Calculated properties

When the (112) surface of MoB (I41/amd) is calculated with RPBE, the oxygen adsorption energy calculated with the RPBE functional is -0.77 eV.
We ran RPBE on cubic Sc₄Ru₇As₆(1 0 0) (Im3̄m, no. 229) and found that its oxygen adsorption energy calculated with the RPBE functional is -2.04 eV.